Calculated properties

orthorhombic GeO₈Si₃ [Immm], (0 1 0) face, 9.0 Å thick film by DFT (PBEsol) → average distance from each atom to its closest neighbor 1.749 angstrom, extent of the slab's atomic coordinates along the surface normal 8.397 angstrom, smallest interatomic separation 1.678 angstrom
intermetallic PdNi₃, film with its surfaces parallel to the (110) planes, approx. thickness: 8 Å, orientation: {111} (parent cubic basis) by DFT (PBEsol) → density of electronic states g(E) within roughly 0.2 eV on either side of the Fermi level 1.713 states/eV per atom, DOS spin polarization near EF -81.01 %, maximum local spin moment 0.793 μ_B
orthorhombic AlNbO₄ (aluminum niobate) [Pnc2] by DFT (LDA) → calculated minimum vertical band gap 3.219 eV
chalcopyrite BeSiN2 [I-42d] by DFT (PBE) → E_f -1.15 eV per atom
rhombohedral Al₄AsPSb₂ [R3m], Si at the P position (Si_P), on 1 of 4 sublattice sites by DFT (PBE) → substitution energy 1.61 eV
tetragonal yttrium scandium nitride YScN₂ [P4/mmm], (1 1 0) face, 11.8 Å thick film by DFT (PBE) → E_vac − E_VBM 3.21 eV
trigonal intermetallic CoPdNi [P3m1] by DFT (LDA) → density of electronic states g(E) within roughly 0.4 eV on either side of the Fermi level 1.194 states/eV per atom, DOS spin polarization near EF -65.00 %, maximum local spin moment 1.841 μ_B
gallium aluminum antimonide GaAl₂Sb₃, film with its surfaces parallel to the (112̄0) planes, around 9 Å thick, {110} surface in the parent cubic setting, substitutional P on the outermost Sb sites by HSE06@PBE → E_vac − E_VBM 5.34 eV
monoclinic aluminum gallium niobium nitride Al₂GaNb₃N₈ [Pm] by SevenNet-l3i5 (machine-learned potential) → E_f -0.83 eV per atom
tetragonal Bi₂BrO₄Y [P4/mmm], S at the Br position (S_Br), on 1 of 4 sublattice sites by DFT (PBE) (remark: doubtful: the moment doesn't fit the electron count, so bands are partly filled on this k-mesh) → net spin magnetic moment per cell 0.843 μ_B, maximum local spin moment 0.254 μ_B
monoclinic GeHfN₈Si₄ [Pm] by GFN1-xTB (tight binding) → hole conductivity effective mass (directional harmonic mean) 2.958 m₀, Voigt–Reuss–Hill shear modulus 32.56 GPa, VRH Young's modulus 91.28 GPa, maximum phonon frequency at Γ (simulation cell) 991.7 cm⁻¹, Hill-averaged Poisson ratio 0.402, longitudinal sound speed in the polycrystalline material 6.582 km s⁻¹
orthorhombic molybdenum tungsten oxide MoW₂O₉ [Cmmm] by DFT (LDA) (remark: doubtful: it includes the strain energy of another functional's geometry) → E_f -2.34 eV per atom
trigonal CHf₃N₂ [P3̄m1], (101̄0) face, 5.6 Å thick film by DFT (PBEsol) → density of electronic states g(E) within roughly 0.2 eV on either side of the Fermi level 0.461 states/eV per atom
trigonal Pt₃SSe₅ [P3m1], neutral antisite Se on the S sublattice (Se_S), supercell of 36 atoms by PBE+D3(BJ) → density of electronic states g(E) within roughly 0.4 eV on either side of the Fermi level 0.245 states/eV per atom
rhombohedral scandium indium aluminum oxide ScInAl₂O₆ [R3], Pb at the Al position (Pb_Al) (site 1 of 2), on 1 of 8 sublattice sites by DFT (PBEsol) → net spin magnetic moment per cell 0.987 μ_B, maximum local spin moment 0.253 μ_B
Co2Cu3 [R-3m] by MACE-MPA-0 (machine-learned potential) → E_f 0.12 eV per atom